Compound  Space group  Method  Result
Mg6IrPd2  P-3m1  DFT (r2SCAN)  minimum magnesium–iridium bond distance d_min 2.56 Å; minimum magnesium–palladium bond distance d_min 2.68 Å
C2H6BaN4O5  P21/c  r2SCAN+rVV10  minimum oxygen–hydrogen bond distance d_min 0.97 Å; minimum carbon–oxygen bond distance d_min 1.25 Å; N–N nearest-neighbor distance 1.32 Å; minimum carbon–nitrogen bond distance d_min 1.33 Å; minimum barium–oxygen bond distance d_min 2.73 Å
PbSr3H2  Cmcm, No. 63  r2SCAN+rVV10  minimum strontium–hydrogen bond distance d_min 2.41 Å; minimum strontium–lead bond distance d_min 3.52 Å
orthorhombic lanthanum dititanate  Cmc21, No. 36  DFT (r2SCAN)  minimum titanium–oxygen bond distance d_min 1.78 Å; minimum lanthanum–oxygen bond distance d_min 2.42 Å
CrMoY2C3  Cm, No. 8  DFT (r2SCAN)  minimum chromium–carbon bond distance d_min 1.91 Å; minimum molybdenum–carbon bond distance d_min 2.02 Å; minimum yttrium–carbon bond distance d_min 2.45 Å
Au3Ge2  P-1, No. 2  DFT (r2SCAN)  minimum gold–germanium bond distance d_min 2.55 Å
Au3PdBa3  Imm2, No. 44  DFT (r2SCAN)  minimum palladium–gold bond distance d_min 2.71 Å; Au–Au nearest-neighbor distance 2.95 Å; minimum barium–palladium bond distance d_min 3.19 Å; minimum barium–gold bond distance d_min 3.32 Å
LiV2P3O11  C2, No. 5  r2SCAN+U  minimum phosphorus–oxygen bond distance d_min 1.50 Å; minimum vanadium–oxygen bond distance d_min 1.90 Å; minimum lithium–oxygen bond distance d_min 2.09 Å
NpAuAg2O6  C2/m, No. 12  DFT (r2SCAN)  minimum neptunium–oxygen bond distance d_min 1.84 Å; minimum gold–oxygen bond distance d_min 1.98 Å; minimum silver–oxygen bond distance d_min 2.25 Å
Na3Ag(CO3)2  C2/m  DFT (r2SCAN)  minimum carbon–oxygen bond distance d_min 1.28 Å; minimum sodium–oxygen bond distance d_min 2.27 Å; minimum silver–oxygen bond distance d_min 2.39 Å
La2Mg4NiAu  Amm2  DFT (r2SCAN)  minimum lanthanum–nickel bond distance d_min 2.71 Å; minimum magnesium–nickel bond distance d_min 2.76 Å; minimum magnesium–gold bond distance d_min 2.81 Å; minimum lanthanum–gold bond distance d_min 2.97 Å
Hf3TaZn2  P4/mmm  DFT (r2SCAN)  minimum hafnium–zinc bond distance d_min 2.86 Å; minimum hafnium–tantalum bond distance d_min 2.96 Å
MoNi8Ir2  P-1  DFT (r2SCAN)  Ni–Ni nearest-neighbor distance 2.48 Å; minimum nickel–iridium bond distance d_min 2.50 Å; minimum molybdenum–nickel bond distance d_min 2.52 Å
BaNiZr2N4  Cmcm  DFT (r2SCAN)  minimum nickel–nitrogen bond distance d_min 1.91 Å; minimum zirconium–nitrogen bond distance d_min 2.15 Å; minimum barium–nitrogen bond distance d_min 2.72 Å
Be  Im-3m  DFT (r2SCAN)  Be–Be nearest-neighbor distance 2.17 Å
ordered Hf1.5Zr0.5Cu  P4mm, No. 99  DFT (r2SCAN)  minimum hafnium–copper bond distance d_min 2.80 Å; minimum zirconium–copper bond distance d_min 2.89 Å